Simulation summary

r2SCAN gives tetragonal TiNbN$_2$ (P4/mmm) a linear strain along a (%) per 1% increase in volume of 0.34 and a percent change in lattice parameter c per 1% change in volume of 0.33.
r2SCAN gives CaIr2Ge2 (I4/mmm) a linear strain along a (%) per 1% increase in volume of 0.27 and a percent change in lattice parameter c per 1% change in volume of 0.46.
r2SCAN gives orthorhombic Sc$_2$Mo$_3$O$_{12}$ a linear strain along a (%) per 1% increase in volume of 0.60, a relative change in lattice constant b (%) for a volume expansion of 1% of 0.17 and a percent change in lattice parameter c per 1% change in volume of 0.23.
r2SCAN gives orthorhombic Lu$_3$RuO$_7$ (Amm2) a linear strain along a (%) per 1% increase in volume of 0.22, a relative change in lattice constant b (%) for a volume expansion of 1% of 0.17 and a percent change in lattice parameter c per 1% change in volume of 0.61.
r2SCAN predicts that orthorhombic PbZrO$_3$ has a linear strain along a (%) per 1% increase in volume of 0.49, a relative change in lattice constant b (%) for a volume expansion of 1% of 0.21 and a percent change in lattice parameter c per 1% change in volume of 0.29.
r2SCAN+rVV10 predicts that tetragonal AgCuInGaTe$_4$ (I-4) has a linear strain along a (%) per 1% increase in volume of 0.33 and a percent change in lattice parameter c per 1% change in volume of 0.35.
r2SCAN predicts that orthorhombic Fe$_4$GaAl$_5$ (Pmmm) has a linear strain along a (%) per 1% increase in volume of 0.21, a relative change in lattice constant b (%) for a volume expansion of 1% of 0.62 and a percent change in lattice parameter c per 1% change in volume of 0.16.
r2SCAN+U predicts that monoclinic TiVO$_4$ (C2/m) has a linear strain along a (%) per 1% increase in volume of 0.36, a relative change in lattice constant b (%) for a volume expansion of 1% of 0.34 and a percent change in lattice parameter c per 1% change in volume of 0.27.
r2SCAN+rVV10 gives orthorhombic Ba$_4$TeSe$_3$ (Pmmm) a linear strain along a (%) per 1% increase in volume of 0.33, a relative change in lattice constant b (%) for a volume expansion of 1% of 0.34 and a percent change in lattice parameter c per 1% change in volume of 0.33.
r2SCAN+U gives SrCrF6 (C2/m) a linear strain along a (%) per 1% increase in volume of 0.28, a relative change in lattice constant b (%) for a volume expansion of 1% of 0.42 and a percent change in lattice parameter c per 1% change in volume of 0.29.
r2SCAN predicts that rhombohedral KAsF$_6$ (R-3) has a linear strain along a (%) per 1% increase in volume of 0.34 and a percent change in lattice parameter c per 1% change in volume of 0.32.
r2SCAN+rVV10 predicts that monoclinic C$_3$H$_5$LiO$_2$ (P2$_1$/c) has a linear strain along a (%) per 1% increase in volume of 0.33, a relative change in lattice constant b (%) for a volume expansion of 1% of 0.15 and a percent change in lattice parameter c per 1% change in volume of 0.52.
r2SCAN predicts that orthorhombic SrFe$_2$OS$_2$ (Pmmn) has a linear strain along a (%) per 1% increase in volume of 0.28, a relative change in lattice constant b (%) for a volume expansion of 1% of 0.34 and a percent change in lattice parameter c per 1% change in volume of 0.38.
r2SCAN gives KAuF4 (I4/mcm) a linear strain along a (%) per 1% increase in volume of 0.44 and a percent change in lattice parameter c per 1% change in volume of 0.12.
r2SCAN gives monoclinic NaErO$_2$ (C2/c) a linear strain along a (%) per 1% increase in volume of 0.22, a relative change in lattice constant b (%) for a volume expansion of 1% of 0.20 and a percent change in lattice parameter c per 1% change in volume of 0.38.
r2SCAN gives rhombohedral Sr$_6$CaHf(BO$_3$)$_6$ (R-3) a linear strain along a (%) per 1% increase in volume of 0.39 and a percent change in lattice parameter c per 1% change in volume of 0.21.
r2SCAN predicts that tetragonal FeGe$_2$ (I4/mcm) has a linear strain along a (%) per 1% increase in volume of 0.34 and a percent change in lattice parameter c per 1% change in volume of 0.32.
r2SCAN gives tetragonal LaPdGa$_6$ (P4/mmm) a linear strain along a (%) per 1% increase in volume of 0.38 and a percent change in lattice parameter c per 1% change in volume of 0.24.
r2SCAN+rVV10 predicts that trigonal BiSiTe$_3$ (P-31m) has a linear strain along a (%) per 1% increase in volume of 0.16 and a percent change in lattice parameter c per 1% change in volume of 0.68.
r2SCAN predicts that tetragonal BaCuTeF (P4/nmm) has a linear strain along a (%) per 1% increase in volume of 0.21 and a percent change in lattice parameter c per 1% change in volume of 0.57.
r2SCAN predicts that CaBi2O5 (Cmcm) (remark: In frozen waves, with the same functional and other k-points, the mode nearest to the one at 1i cm⁻¹ lies at 33, so that frequency is doubtful) has a linear strain along a (%) per 1% increase in volume of 0.25, a relative change in lattice constant b (%) for a volume expansion of 1% of 0.41 and a percent change in lattice parameter c per 1% change in volume of 0.33.
r2SCAN predicts that tetragonal MgZr$_3$N$_4$ (I4/mmm) (remark: In frozen waves, with the same functional and other k-points, the mode nearest to the one at 174 cm⁻¹ lies at 200, so that frequency is doubtful) has a linear strain along a (%) per 1% increase in volume of 0.32 and a percent change in lattice parameter c per 1% change in volume of 0.36.
r2SCAN+rVV10 predicts that trigonal Pd$_2$Te$_3$ (P-3m1) has a linear strain along a (%) per 1% increase in volume of 0.20 and a percent change in lattice parameter c per 1% change in volume of 0.60.
r2SCAN predicts that orthorhombic NiB (Pnma) has a linear strain along a (%) per 1% increase in volume of 0.39, a relative change in lattice constant b (%) for a volume expansion of 1% of 0.32 and a percent change in lattice parameter c per 1% change in volume of 0.29.